Calculated properties

PBE0 predicts that the Si-N pair (Si_{La}–N_{O}) in hexagonal lanthanum sesquioxide (remark: the host may rearrange around N_O(+2)) has a binding energy (positive = bound) for (N_{O}–Si_{La})³⁺ formed from N_{O}²⁺ + Si_{La}⁺ of 0.61 eV. HSE06 gives Ge on Al's site next to Sc on Al's site in wurtzite AlN in P63mc (remark: some electrons of Ge_Al–Sc_Al(-2) may be the host's own) a binding energy (positive = bound) for EF at the CBM of 0.34 eV. r2SCAN gives a divacancy (V2) (V_{Si}–V_{Si}) in elemental silicon-I a binding energy (positive = bound) for (V_{Si}–V_{Si})⁺ formed from V_{Si}⁰ + V_{Si}⁺ of 2.19 eV, a binding energy (positive = bound) for (V_{Si}–V_{Si})⁰ formed from V_{Si}⁰ + V_{Si}⁰ of 2.20 eV, a binding energy (positive = bound) for (V_{Si}–V_{Si})⁻ formed from V_{Si}⁻ + V_{Si}⁰ of 2.17 eV and a binding energy (positive = bound) for (V_{Si}–V_{Si})²⁻ formed from V_{Si}⁻ + V_{Si}⁻ of 1.83 eV. HSE06 predicts that a vacancy of Hf next to a vacancy of O in monoclinic HfO2 in P21/c (remark: v_Hf–v_O(-4) may not be converged; v_Hf(-4) may not be converged) has a binding energy (positive = bound) for (V_{Hf}–V_{O})⁴⁻ formed from V_{Hf}⁴⁻ + V_{O}⁰ of 0.32 eV. HSE06 gives the F-Ti pair (F_{i}–Ti_{Zr}) in monoclinic zirconium(IV) oxide in #14 (remark: the host may rearrange around Ti_Zr–F_i(0); Ti_Zr–F_i can rearrange into a lower defect; the host may rearrange around F_i(0); F_i can rearrange into a lower defect) a binding energy (positive = bound) for (Ti_{Zr}–F_{i})⁰ formed from Ti_{Zr}⁰ + F_{i}⁰ of 0.22 eV. PBE0 predicts that the F-F pair (F_{O}–F_{O}) in bixbyite diindium trioxide in #206 has a binding energy (positive = bound) for (F_{O}–F_{O})²⁺ formed from F_{O}⁺ + F_{O}⁺ of -0.34 eV. PBE0 predicts that the H-F pair (H_{i}–F_{O}) in hafnium(IV) silicate in #141 has a binding energy (positive = bound) for (F_{O}–H_{i})²⁺ formed from F_{O}⁺ + H_{i}⁺ of -0.27 eV and a binding energy (positive = bound) for (F_{O}–H_{i})⁰ formed from F_{O}⁺ + H_{i}⁻ of 1.37 eV. r2SCAN predicts that the vacancy-Hf pair (V_{Ge}–Hf_{Ge}) in alpha-quartz germanium(IV) oxide in #152 (remark: v_Ge can rearrange into a lower defect) has a binding energy (positive = bound) for (Hf_{Ge}–V_{Ge})⁰ formed from Hf_{Ge}⁰ + V_{Ge}⁰ of 2.01 eV and a binding energy (positive = bound) for (Hf_{Ge}–V_{Ge})⁻ formed from Hf_{Ge}⁰ + V_{Ge}⁻ of 2.67 eV.